Simulation summary

1. gaseous WO2(OiPr)2⁺, doublet, cation of: diisopropoxodioxotungsten: ωB97X-D3(BJ) maximum Hirshfeld spin population on a single terminal O atom bonded to the central W 0.88, Hirshfeld spin population on each isopropoxo ligand 0.00